Simulation summary

compound  space group  functional  result
Cs$_{2}$HgZn$_{2}$Br$_{6}$  P-1  r2SCAN+rVV10  mean Bader charge on cesium atoms 0.85 e; mean Bader charge on mercury atoms -0.01 e; mean Bader charge on zinc atoms 1.02 e; mean Bader charge on bromine atoms -0.62 e
Sn$_{6}$SbTe$_{3}$S$_{2}$  C2/m  r2SCAN+rVV10  mean Bader charge on tin atoms 0.75 e; mean Bader charge on antimony atoms -0.53 e; mean Bader charge on tellurium atoms -0.66 e; mean Bader charge on sulfur atoms -1.01 e
Ca3AlSi3  C2/m  r2SCAN meta-GGA  mean Bader charge on calcium atoms 1.33 e; mean Bader charge on aluminum atoms 1.40 e; mean Bader charge on silicon atoms -1.80 e
AgTa$_{3}$O$_{8}$  P2$_{1}$/c  r2SCAN meta-GGA  mean Bader charge on silver atoms 0.76 e; mean Bader charge on tantalum atoms 3.02 e; mean Bader charge on oxygen atoms -1.23 e
Mn2NiGe2  Pmc21  r2SCAN meta-GGA  mean Bader charge on manganese atoms 0.51 e; mean Bader charge on nickel atoms -0.22 e; mean Bader charge on germanium atoms -0.40 e
Ni$_{3}$Sn$_{4}$  C2/m  r2SCAN meta-GGA  mean Bader charge on nickel atoms -0.41 e; mean Bader charge on tin atoms 0.30 e
ScAgAu$_{2}$  Pmmn  r2SCAN meta-GGA  mean Bader charge on scandium atoms 1.70 e; mean Bader charge on silver atoms -0.10 e; mean Bader charge on gold atoms -0.80 e
NaCe$_{2}$Br$_{6}$  P-31m  r2SCAN+U  mean Bader charge on sodium atoms 0.89 e; mean Bader charge on cerium atoms 1.81 e; mean Bader charge on bromine atoms -0.75 e